Calculated properties

According to DFT (LDA), a Sb<sub>Ge</sub> center (next to 1 S and 2 Se) in Ge<sub>7</sub>S<sub>3</sub>SeTe<sub>3</sub> (P1) (1 in every 14 substituted) (remark: doubtful: it includes the strain energy of another functional's geometry) has a substitution energy of 0.35 eV.
According to DFT (LDA), HfZrCo2Ni2In2 (P-4m2) (remark: doubtful) has an energy of mixing from HfCoNiIn and ZrCoNiIn in the F-43m structure of 0.101 meV/atom.